Simulation summary

| formula | system | theory | remark | activation energy for migration under -2% biaxial strain in the (001) plane [eV] |
|---|---|---|---|---|
| zircon-type hafnium silicate | iron diffusing interstitially, path: the lowest for long-range travel along one line, charge 0 | r²SCAN | the supercell may bias an open shell's anisotropy; a doubtful electronic state; it may have changed its form; not checked against measurements | 0.455 |